compound, space group, system, theory, remark, result
TaNb3P4, C2, -1% uniaxial strain along [100], rev-vdW-DF2, -, strain energy per atom 1.877 meV per atom; uniaxial tensile stress (negative in compression) -3.817 GPa
SnSi5, P3m1, shear strain of +3.6% between the [0001] and [11-20] directions, DFT-LDA, -, strain energy per atom 3.858 meV per atom; stress in shear 1.572 GPa
Li2Pt7Pd7, Cm, +0.8% biaxial strain in the (010) plane, PET-OMat-S (machine-learned potential), -, strain energy per atom 1.682 meV per atom; mean in-plane stress (negative in compression) 2.204 GPa
pyrochlore In2Ge2O7, -, under biaxial strain of -1% in the (001) plane, r2SCAN meta-GGA, -, strain energy per atom 3.421 meV per atom; mean in-plane stress (negative in compression) -4.795 GPa
BeO, F-43m, "under biaxial strain of +1.6% in the (111) plane, other dimensions fixed", WC, -, strain energy per atom 5.906 meV per atom; mean in-plane stress (negative in compression) 8.505 GPa
ScNb3, P2/m, uniaxial strain ε = -2% along [100], DFT (PBEsol), doubtful, strain energy per atom 1.403 meV per atom
AgCd2CCl, P4/mmm, shear strain of +1.5% between the [100] and [001] directions, PBEsol+D3(BJ), -, strain energy per atom 0.268 meV per atom; stress in shear 0.342 GPa
HfZrSeS3O2, -, "2D sheet, both in-plane lattice constants changed by -2%", PET-OMat-S (machine-learned potential), -, strain energy per atom 6.713 meV per atom; mean normal membrane stress (tension positive) -2.519 N/m